{"formula": "KInS2", "sg": "I4/mcm", "case": "(100) surface, against: water", "xc": "r2SCAN+rVV10", "semilocal ionisation energy [eV]": 6.36, "semilocal electron affinity [eV]": 3.54}
{"formula": "BaTiN2", "sg": "P4/nmm", "case": "(001) surface", "xc": "r2SCAN+rVV10", "semilocal ionisation energy [eV]": 1.88, "semilocal electron affinity [eV]": 0.91}
{"formula": "Cs5AsSe4", "sg": "P21", "case": "(001) surface", "xc": "r2SCAN+rVV10", "semilocal ionisation energy [eV]": 2.73, "semilocal electron affinity [eV]": 0.88}
{"formula": "CaBi4O9", "sg": "P-3", "case": "(0001) surface", "xc": "r2SCAN+rVV10", "semilocal ionisation energy [eV]": 7.53, "semilocal electron affinity [eV]": 7.33}
{"formula": "BaSr(O2)2", "sg": "C2/m", "case": "(100) surface", "xc": "r2SCAN+rVV10", "semilocal ionisation energy [eV]": 4.85, "semilocal electron affinity [eV]": 1.96}
{"formula": "K6TeS2", "sg": "Immm", "case": "(101) surface", "xc": "r2SCAN meta-GGA", "semilocal ionisation energy [eV]": 3.43, "semilocal electron affinity [eV]": 0.90}
{"formula": "CsAl5Sb4Te2", "sg": "I-4m2", "case": "(001) surface", "xc": "r2SCAN+rVV10", "semilocal ionisation energy [eV]": 1.71, "semilocal electron affinity [eV]": 0.33}
{"formula": "beryllium bicarbonate", "sg": "C2/c", "case": "(001) surface", "xc": "r2SCAN+rVV10", "semilocal ionisation energy [eV]": 8.29, "semilocal electron affinity [eV]": 1.44}
{"formula": "wurtzite magnesium telluride", "sg": "P63mc", "case": "(10-10) surface, atoms: as cut, against: CdTe", "xc": "r2SCAN+rVV10", "semilocal ionisation energy [eV]": 5.25, "semilocal electron affinity [eV]": 2.12}
{"formula": "CsBeAl2SbTe3", "sg": "C2221", "case": "(010) surface", "xc": "r2SCAN+rVV10", "semilocal ionisation energy [eV]": 1.30, "semilocal electron affinity [eV]": -0.25}
{"formula": "lithium tellurate", "sg": "P21/c", "case": "(100) surface", "xc": "r2SCAN+rVV10", "semilocal ionisation energy [eV]": 5.51, "semilocal electron affinity [eV]": 2.73}
{"formula": "MnO2", "sg": "Pnma", "case": "(301) surface", "xc": "r2SCAN+rVV10", "semilocal ionisation energy [eV]": 7.46, "semilocal electron affinity [eV]": 6.66, "measured": "MnO2 (β, P42/mnm): electron affinity = 5.29 eV (pyrolytic, n-type, high vacuum after heat treatment)"}
{"formula": "Cs2RbAl2AsSe3", "sg": "Pnma", "case": "(101) surface", "xc": "r2SCAN+rVV10", "semilocal ionisation energy [eV]": 2.63, "semilocal electron affinity [eV]": 0.72}
{"formula": "CaAlTaO5", "sg": "P21/c", "case": "(110) surface, against: SiC", "xc": "r2SCAN meta-GGA", "remark": "about 0.8 eV more on a face of like energy", "semilocal ionisation energy [eV]": 6.92, "semilocal electron affinity [eV]": 2.43}
{"formula": "strontium metaborate", "sg": "P21/c", "case": "(010) surface", "xc": "r2SCAN+rVV10", "semilocal ionisation energy [eV]": 6.43, "semilocal electron affinity [eV]": -0.59}
{"formula": "Li2MgO2", "sg": "P-3m1", "case": "(0001) surface", "xc": "r2SCAN+rVV10", "semilocal ionisation energy [eV]": 3.67, "semilocal electron affinity [eV]": -2.25}
{"formula": "Cs7SbTe2", "sg": "P21/m", "case": "(001) surface", "xc": "r2SCAN+rVV10", "semilocal ionisation energy [eV]": 1.53, "semilocal electron affinity [eV]": 0.84}
{"formula": "ordered Ga0.5Al1.5O3", "sg": "R-3", "case": "(0001) surface", "xc": "r2SCAN meta-GGA", "remark": "from the mean of two faces 0.6 eV apart", "semilocal ionisation energy [eV]": 6.84, "semilocal electron affinity [eV]": 1.01}
{"formula": "BaTe3O9", "sg": "P21/m", "case": "(001) surface", "xc": "r2SCAN meta-GGA", "semilocal ionisation energy [eV]": 6.21, "semilocal electron affinity [eV]": 3.88}
{"formula": "Rb3MgScHfO6", "sg": "P-6c2", "case": "(0001) surface", "xc": "r2SCAN+rVV10", "semilocal ionisation energy [eV]": 1.35, "semilocal electron affinity [eV]": -2.96}
{"formula": "ordered Li2CdSnSe0.5S3.5", "sg": "P1", "case": "(100) surface", "xc": "r2SCAN+rVV10", "remark": "about 0.4 eV less on a face of like energy", "semilocal ionisation energy [eV]": 6.61, "semilocal electron affinity [eV]": 4.42}
{"formula": "LaAcN2", "sg": "Cm", "case": "(10-1) surface, atoms: as cut", "xc": "r2SCAN+rVV10", "semilocal ionisation energy [eV]": 2.90, "semilocal electron affinity [eV]": 2.04}
{"formula": "BiGa3O6F2", "sg": "Cmmm", "case": "(100) surface", "xc": "r2SCAN+rVV10", "semilocal ionisation energy [eV]": 8.00, "semilocal electron affinity [eV]": 7.05}
{"formula": "Ni2GeTc2TeO14", "sg": "P-31c", "case": "(0001) surface", "xc": "r2SCAN+U+rVV10", "semilocal ionisation energy [eV]": 9.04, "semilocal electron affinity [eV]": 5.69}
{"formula": "BiHgF8", "sg": "P-1", "case": "(001) surface, atoms: as cut", "xc": "r2SCAN+rVV10", "semilocal ionisation energy [eV]": 10.65, "semilocal electron affinity [eV]": 8.85}
{"formula": "K2CuAlAs2", "sg": "Ibam", "case": "(010) surface", "xc": "r2SCAN+rVV10", "semilocal ionisation energy [eV]": 1.50, "semilocal electron affinity [eV]": 0.50}
{"formula": "Cs2Li2Cu2Te3", "sg": "I-4m2", "case": "(001) surface", "xc": "r2SCAN+rVV10", "semilocal ionisation energy [eV]": 1.14, "semilocal electron affinity [eV]": 0.08}
{"formula": "Cs2NaGaAs2", "sg": "Ibam", "case": "(010) surface", "xc": "r2SCAN+rVV10", "semilocal ionisation energy [eV]": 1.71, "semilocal electron affinity [eV]": 0.15}
{"formula": "InAlSe3", "sg": "P61", "case": "(11-20) surface, against: water", "xc": "r2SCAN+rVV10", "remark": "about 0.4 eV less on a face of like energy", "semilocal ionisation energy [eV]": 6.21, "semilocal electron affinity [eV]": 4.05}
{"formula": "GeSi2O6", "sg": "Pnma", "case": "(100) surface, against: GaAs", "xc": "r2SCAN+rVV10", "semilocal ionisation energy [eV]": 8.74, "semilocal electron affinity [eV]": 3.96}
{"formula": "Lu2Sc2O4(OH)2Se", "sg": "R-3m", "case": "(0001) surface", "xc": "r2SCAN+rVV10", "semilocal ionisation energy [eV]": 1.57, "semilocal electron affinity [eV]": -0.19}
{"formula": "β-vanadium pentoxide", "sg": "P21/m", "case": "(100) surface", "xc": "r2SCAN+rVV10", "semilocal ionisation energy [eV]": 9.05, "semilocal electron affinity [eV]": 7.25, "measured": "V2O5 (Pmmn): electron affinity = 6.46 eV"}